First-principles data

Si dangling bond (backed by three O) with Al in place of the Si near the interface of SiO2 on Si(110), d_int = 4.3 Å (in a-SiO2, from interface #2)
functional: DFT (r2SCAN)
remark: one site in one model; shallow levels aren't counted
stable charge across the gap of Si: 0.00 e

regular Si-Si bond with added NH near the interface of Si4O5N2 on Si(001), d_int = 0.1 Å (in a-Si4O5N2, from interface #2)
functional: TASK
remark: one site in one model; shallow levels aren't counted; a lower structure may be missing; the passivant doesn't stay bonded at the defect; the defect moves or rebonds away from this site
stable charge across the gap of Si: 0.00 e

interstitial O near the interfaces of the Hf0.5Zr0.5O2/SiO2/Si(001) structure, 0.3 Å into the amorphous Hf0.5Zr0.5O2 from interface 2, the first interface of SiO2 with Hf0.5Zr0.5O2, bonded to 1 Hf + 1 O + 1 Zr at charge 0, bonded to 1 Si + 1 Zr at charge -2
functional: DFT (r2SCAN)
remark: one site in one model; shallow levels aren't counted; the defect moves or rebonds away from this site
stable charge across the gap of Si: -2 e

oxygen vacancy (V_O) in the vicinity of the HfSiO4/Si(001) interface, 0.8 Å past interface 1, in the a-HfSiO4 film covering the top (001) face of Si, site's bonded neighbours: 2 Si
functional: TASK
remark: one site in one model; shallow levels aren't counted; a nearby site is lower; a lower state of another sort isn't counted
stable charge across the gap of Si: 0.00 e

B_Si at a Si dangling bond with two Si and one O back-bonds near the Si(001)/Al2O3 interface, at a depth of 0.6 Å in Si, measured from interface 1 between its upper (001) face and Al2O3
functional: hybrid DFT (HSE06)
remark: one site in one model; shallow levels aren't counted
stable charge across the gap of Si: 0.00 e

B on the dangling-bond Si site of N_2O≡Si•, near the Si2N2O-on-Si(001) interface, d_int = 3.5 Å (in a-Si2N2O, from interface #1)
functional: hybrid DFT (HSE06)
remark: one site in one model; shallow levels aren't counted
stable charge across the gap of Si: 0.00 e